Calculated properties

1. Pd₆SiGe₂ (P6̄, No. 174): PW91 (remark: doubtful: it includes the strain energy of another functional's geometry) energy of mixing from Pd2Ge and Pd2Si in the P-62m structure 5.317 meV/atom